hybrid DFT (HSE06) gives a Cl substitutional on O (Cl_O) in a-Si0.4N0.4O0.2 (remark: this method missed its lab check in oxides; a learned potential made the glass; often inside a band) a standard deviation over sites of the vertical charge transition level above the VBM, charge 0 to -1 of 0.49 eV.